{"compound": "free-standing (101) slab of polar orthorhombic (Pca21) HfO2 with 8 cation layers", "system": "polar axis c, with 1 × (O added as a peroxide) on each face per 36 Å² cell", "method": "r²SCAN+rVV10", "remark": "not checked against measurements; it may have no barrier to the lower form; only metastable; the k-mesh can miss a band edge", "ionization energy at the positive polar face [eV]": 4.06, "electron affinity χ of the positively poled surface [eV]": 2.21, "computed band gap (counting any surface states) [eV]": 1.9}
{"compound": "free-standing (001) nanosheet of β-Ga2O3 (C2/m) containing 6 layers of cations", "system": "indexed on a 12.2 × 3.0 × 5.8 Å cell, 2×1 cell, with 1 × (O replaced by 2 Cl) on each face per 37 Å² cell", "method": "one-shot HSE06 on r²SCAN+rVV10 orbitals and geometries", "remark": "not checked against measurements; the k-mesh can miss a band edge", "ionization energy averaged over both surfaces [eV]": 9.11, "E_vac − E_CBM averaged over both faces [eV]": 5.03, "computed band gap (counting any surface states) [eV]": 4.1}
{"compound": "(100) slab in vacuum with 12 cation layers cleaved from bulk α-PbO2-type GeO2 (space group Pbcn)", "system": "indexed on a 4.3 × 5.3 × 4.8 Å cell, bare", "method": "one-shot HSE06 on r²SCAN+rVV10 orbitals and geometries", "remark": "this method missed its lab check; the k-mesh can miss a band edge", "depth of the bulk valence band maximum below the average of the two surface vacuum levels [eV]": 10.09}
{"compound": "a free-standing (101) film of 6 cation layers cut from tetragonal (P42/nmc) ZrO2", "system": "indexed on a 3.6 × 3.6 × 5.2 Å cell, bare, doped with 2 In for Zr and 1 O vacancy per 45 Å² cell, dopants in the outermost cation layer", "method": "one-shot HSE06 on r²SCAN+rVV10 orbitals and geometries", "remark": "not checked against measurements; the k-mesh can miss a band edge", "ionisation energy I for the face near the dopant sites [eV]": 7.66, "ionization energy I of the face farther from the dopants [eV]": 7.75, "depth of the conduction band minimum below the vacuum level of the face near the dopants [eV]": 2.74, "E_EA at the face opposite the dopant side [eV]": 2.83, "computed band gap (counting any surface states) [eV]": 4.9}